First-principles data

Calculations on NH₂O⁻ etching of the Si–Sb bond of SiH₂(OH)–SbH₂ in water, a cluster representation of antimony-doped silicon (3 additional explicit water molecules, 1 M etchant, associative mechanism) with DLPNO-CCSD(T)/CBS//B3LYP-D4 plus ωB97M-V/SMD solvation (remark: this method missed its lab check; the change with temperature is unreliable) yield a lg(k/s⁻¹) per bond from Eyring theory at 80 °C and c(etchant) = 1 mol/L of 6.6.
With ωB97M-V/SMD//B3LYP-D4 with no outer waters, we obtain for aqueous [Ce(C10H12N2O8)(OH)]²⁻ (roughly pentagonal bipyramidal, doublet, ligand bound by 2 amine N and 4 carboxyl O; ligand, in any protonation state: ethylenediaminetetraacetate) an IAO charge on Ce of 1.31 e, an intrinsic atomic orbital charge on the ethylenediaminetetraacetate ligand of -2.76 e, an IAO charge on the hydroxide ligand of -0.55 e, a net atomic charge of the most positive H from IAO population analysis of 0.365 e and a Ce spin population of 1.01.
With DFT-r2SCAN, we obtain for a Zn atom (bonded to 4 O; 3.60 Å from the defect) at interstitial H (charge -1; as H on metal; nearest metals Zn at 1.7 Å, In at 1.9 Å, Zn at 2.2 Å, Zn at 3.3 Å and In at 3.5 Å) in a-InGaZnO (In:Ga:Zn = 5:1:6) (remark: not checked against measurements; a learned potential made the glass; usually not the lowest form at this charge; without the cell's charged background, about 0.2 eV higher per unit of positive charge; with the core hole its sign may differ) an initial-state Zn 1s binding energy relative to the average for zinc in the defect-free film of 0.06 eV and a defect-induced initial-state shift in the Zn 1s binding energy of the same atom of 0.22 eV.
With DFT-r2SCAN, we obtain for an O atom (bonded to 2 In and 1 Ga; 3.73 Å from the defect) at interstitial H (charge -1; as a hydroxyl; nearest metals In at 2.6 Å, In at 2.8 Å, In at 2.8 Å, In at 2.8 Å and Ga at 2.8 Å) in amorphous oxide of In and Ga in the atomic ratio 2:1 (remark: such values missed their lab check; a learned potential made the glass; metals trap two of the electrons, and in HSE06 such forms are almost never as stable as charge +1; includes a lasting rearrangement of the glass) a ¹⁷O quadrupole coupling C_Q (eQV_zz/h) of 5.58 MHz and an asymmetry ηQ of the quadrupole coupling tensor of 0.19.
Calculations on Hf₀.₅Zr₀.₅O₂ + 3.12 at.% Sr (cation basis), orthorhombic Pbca, antipolar, with 1.56% of O sites empty to balance the dopant charge (epitaxially strained to the (001) plane of the polar phase at 0% biaxial strain, in its own lowest-energy orientation, single Zr₁₆Hf₁₅SrO₆₃ SQS) with HSE06 on r2SCAN+rVV10 geometries (remark: not checked against measurements) yield a film energy relative to the polar orthorhombic phase (Pca2_1) film of -11.0 meV per formula unit.
With DFT-HSE06, we obtain for a complex of substitutional Zn and substitutional S in Si (charge +1, spin 1/2, about Cs symmetry, nucleus: Si with 4 Si at 2.36 to 2.37 Å, 3.83 Å from the atom with the most spin, mean of 2 alike) (remark: probably depends on the cell's size; the isotropic part lacks core polarization) a ²⁹Si A-tensor principal component of least magnitude of -3.70 MHz, a middle principal silicon-29 HFC value by magnitude of -4.27 MHz and a ²⁹Si A-tensor eigenvalue of greatest magnitude of -17.6 MHz.
Calculations on Si on Zr's site next to Sr on Zr's site in monoclinic ZrO2 [P21/c] (charge -1, spin 1/2, about C1 symmetry, nucleus: Zr with 7 O at 2.03 to 2.24 Å, 2.21 Å from the atom with the most spin) with PBEsol on HSE06 geometries (remark: this charge is never the stable one) yield a ⁹¹Zr quadrupole coupling constant CQ of 29.4 MHz and a spin density integrated over the atom's Voronoi cell of -0.006 electrons.
Calculations on substitutional Zn on the La site in A-La₂O₃ (charge -2, spin 1/2, about Cs symmetry, nucleus: La with 7 O at 2.38 to 2.82 Å, 3.73 Å from the atom with the most spin, mean of 3 alike) with PBEsol on HSE06 geometries (remark: this charge is never the stable one; the isotropic part lacks core polarization) yield a ¹³⁹La isotropic hyperfine coupling constant of 36.3 MHz and an anisotropic ¹³⁹La hyperfine coupling constant b (A∥ = a + 2b) of 4.40 MHz.
Calculations on O on C's site next to O on C's site in C [Fd-3m] (charge -1, spin 1/2, about Cs symmetry) with DD-PBE0 on HSE06 geometries yield a total carbon spin population of 0.88 electrons and a total oxygen spin population of 0.12 electrons.
With DFT-HSE06, we obtain for an O atom (bonded to 1 N at 1.20 Å and 1 Zr at 2.35 Å with an angle of 135°; bonded to the added N; 0.6 Å into the amorphous SiO2 from the interface) at an O vacancy with added N (charge +5; 1.0 Å into the amorphous SiO2 from the interface) in a stack of orthorhombic Hf0.5Zr0.5O2(100) on amorphous SiO2 (remark: one small model of the interface; the alloy is an ordered stand-in; includes a wider rearrangement of the stack; atoms move off their sites; the passivant doesn't stay bonded at the defect) a q_IAO(O) in the ground state of -0.31 e.
Calculations on Mn segregated at the fcc Ir Σ5 (310)[001] symmetric tilt GB (sitting substitutionally on Ir positions, solute excess counted as 1.07 solute atoms per nm²) with PBEsol + Landauer transport (remark: the same calculation in r2SCAN missed its lab check on pure metals' clean boundaries; what a magnetic solute adds depends strongly on the functional; may not be converged) yield a change in specific resistance relative to the clean grain boundary of -0.002 fΩ m², a specific resistance of 0.782 fΩ m², a mean reflection coefficient for electrons of 61.7 % and an area-normalised Landauer conductance, G/A of 0.7887 ×10¹⁵ S/m².
With r2SCAN+rVV10, we obtain for a gain peak (mostly the N-H stretch of hydrogen-bonded NH2 bonded to Si; the lower in wavenumber of 2 such) in the infrared difference spectrum (after less before, reacting groups only, field normal to the surface, 20 cm-1 line width) of the step N-HfCl(NH2)2* + NH3 → N-Hf(NH2)3* + HCl (earlier: HfCl4 binds at N-H and loses Cl as HCl, then NH3 replaces the grafted group's Cl with NH2, releasing HCl (twice)) on β-Si₃N₄(0001) with surface densities of 6.0 nm⁻² for NH₂ and 6.0 nm⁻² for NH (cell area 1.5 nm²) (remark: not checked against measurements; the product may have lower forms) an increase in infrared intensity per cell (equivalent single line of the same height) of 100 km/mol.